DFT results

1. HfZrO4 in P-1, Co on Zr's site, an ordered alloy: r2SCAN with HSE06 band edges (remark: such peaks were too low in GaN; this method missed its lab check on levels) emission peak if radiative (electron capture at charge -1) 2.15 eV
2. SeZn, rhenium incorporated on the zinc sublattice: r2SCAN with HSE06 band edges (remark: such peaks were too low in GaN) emission peak if radiative (electron capture at charge +2) 1.67 eV
3. orthorhombic perovskite O$_3$PbZr in Pbam, platinum interstitial: r2SCAN with HSE06 band edges (remark: a lower state may be missing; such peaks were too low in GaN) emission peak if radiative (hole capture at charge +1) 0.95 eV
4. GaP, rhenium incorporated on the gallium sublattice: r2SCAN with HSE06 band edges (remark: such peaks were too low in GaN) emission peak if radiative (hole capture at charge -1) 1.56 eV
5. S$_3$SeZn$_4$ in P$\bar{4}$3m, boron incorporated on the zinc sublattice, an ordered alloy: r2SCAN with HSE06 band edges (remark: such peaks were too low in GaN; this method missed its lab check on levels) emission peak if radiative (hole capture at charge -1) 1.39 eV
6. Al$_3$As$_4$In in P$\bar{4}$3m, carbon incorporated on the aluminum sublattice, an ordered alloy: r2SCAN with HSE06 band edges (remark: such peaks were too low in GaN; this method missed its lab check on levels) emission peak if radiative (hole capture at charge 0) 1.09 eV
7. N$_5$Ta$_3$ in Cmcm, rhenium incorporated on the tantalum sublattice, on the 8f site with 6 N neighbours at a mean 2.09 Å: r2SCAN with HSE06 band edges (remark: such peaks were too low in GaN) emission peak if radiative (hole capture at charge +1) 0.89 eV
8. Ga7AlAs8 in F-43m, Mo on Ga's site, an ordered alloy, on the 4a site with 4 As neighbours at a mean 2.46 Å: r2SCAN with HSE06 band edges (remark: a charge may not be stable; such peaks were too low in GaN) emission peak if radiative (hole capture at charge 0) 0.89 eV
9. MgSe$_2$Zn in P$\bar{4}$m2, molybdenum incorporated on the zinc sublattice, an ordered alloy: r2SCAN+rVV10 with HSE06 band edges (remark: such peaks were too low in GaN) emission peak if radiative (hole capture at charge 0) 1.31 eV
10. wurtzite BeO in P63mc, interstitial Pt: r2SCAN with HSE06 band edges (remark: a lower state may be missing; such peaks were too low in GaN) emission peak if radiative (electron capture at charge +1) 4.82 eV
11. Al$_3$GaP$_4$ in P$\bar{4}$3m, arsenic incorporated on the aluminum sublattice, an ordered alloy: r2SCAN with HSE06 band edges (remark: such peaks were too low in GaN) emission peak if radiative (electron capture at charge +2) 1.18 eV
12. Al$_7$N$_8$Sc in Cm, boron incorporated on the scandium sublattice, an ordered alloy: r2SCAN with HSE06 band edges + a polaron self-interaction correction (remark: such peaks were too low in GaN) emission peak if radiative (electron capture at charge +1) 3.02 eV